Simulation summary

According to v2-sregTM, a neutral missing In atom in InTeI [C2/m] (periodic cell with 36 atoms) has a total spin moment per cell of 1.093 μB and a max. atomic spin moment m_s of 0.293 μB.
According to OFR2, Sc4RhAg3 [P4/mmm] has a theoretical VBM–CBM gap of 0.00 eV.